DFT results

In2GaP2As (Imm2)
functional: HSE06+D3(BJ)
calculated minimum vertical band gap: 0.959 eV

(11-20) ordered Cd0.5Hg0.5S surface (P3m1), 4.2 Å thick film
functional: PW91
calculated minimum vertical band gap: 1.893 eV